Simulation summary

[r2SCAN+U] MnIn2SbO8 [Cmmm]: average Bader volume of Mn = 6.9 Å³, average Bader volume of In = 11.1 Å³, average Bader volume of Sb = 9.4 Å³, average Bader volume of O = 12.9 Å³
[r2SCAN+rVV10] LaIn2Sb2 [Cmcm]: La 5d PDOS per atom integrated over occupied states = 2.2, band center ε_5d − EF of occupied La states = -2.58 eV, La 4f PDOS per atom integrated over occupied states = 0.2, band center ε_4f − EF of occupied La states = -1.49 eV, In 5s PDOS per atom integrated over occupied states = 1.3, band center ε_5s − EF of occupied In states = -4.57 eV
[r2SCAN+U] BaSr2Cr2O8 [C2]: ⟨μ_spin(Cr)⟩ including induced moments = 1 Bohr magnetons
[r²SCAN] CaPd9In2 [P4/mmm]: average Bader volume of Ca = 11.4 Å³, average Bader volume of Pd = 17.3 Å³, average Bader volume of In = 14.5 Å³
[r²SCAN] Sr2Zn2Sn3 [Cmcm]: real part of the dielectric function at 633 nm = 1.8, imaginary part of the dielectric constant at a wavelength of 633 nm = 27
[r²SCAN] aramayoite (Ag3BiSb2S6): Ag 4d PDOS per atom integrated over occupied states = 9.9, band center ε_4d − E_VBM of occupied Ag states = -3.23 eV, Bi 6s PDOS per atom integrated over occupied states = 2.0, band center ε_6s − E_VBM of occupied Bi states = -10.43 eV, Bi 6p PDOS per atom integrated over occupied states = 2.2, Sb 5s PDOS per atom integrated over occupied states = 1.8
[r²SCAN] YCoIn4 [Cmcm]: maximum spin moment within an atomic sphere = 0.99 Bohr magnetons
[r2SCAN+U] K3Pu2O5F2 [P-1]: mean Bader charge on potassium atoms = 0.87 e, mean Bader charge on plutonium atoms = 2.55 e, mean Bader charge on oxygen atoms = -1.21 e, mean Bader charge on fluorine atoms = -0.82 e
[HSE06] KBaHI2 [P4/nmm]: computed minimum direct band gap = 4.08 eV, computed electronic band gap Eg with SOC included = 3.96 eV, computed smallest same-k valence-to-conduction gap with SOC = 3.96 eV
[r²SCAN] MgCu5Au6 [Immm]: average interband ε₂ between 800 and 2500 nm = 12
[r2SCAN+rVV10] PaOSeCl [R3m]: m*_DOS (electrons) = 25 m₀, effective density of states in the conduction band at 300 K = 3.1e+21 cm^-3, energy distance from the lowest conduction band to the next = 0.12 eV, mh = 2.1 m₀, hole density-of-states effective mass = 3.7 m₀, Nv at 300 K = 1.8e+20 cm^-3
[r²SCAN] Cr2RhPt [I-4m2]: E_form = -0.20 eV/atom
[r²SCAN] LaNiGe2 [Cmmm]: ε″ (interband, 3 eV) = 11, ε″ (interband, 5 eV) = 11
[r²SCAN] Rh2PtSn4 [R-3m]: main component Vzz of the EFG tensor at Rh = -7.92 ×10²¹ V/m², quadrupole asymmetry parameter for rhodium = 0.00
[r2SCAN+rVV10] BaYNiTe3 [C2/m]: Ni NQCC (absolute value) = 47.1 MHz, highest pure quadrupole resonance frequency of nickel = 23.6 MHz
[r²SCAN] Co3Al2Si3 [P-1]: PDOS(EF) of cobalt 3d orbitals per eV per atom of Co = 0.49, PDOS(EF) of aluminum 3p orbitals per eV per atom of Al = 0.10, PDOS(EF) of silicon 3p orbitals per eV per atom of Si = 0.12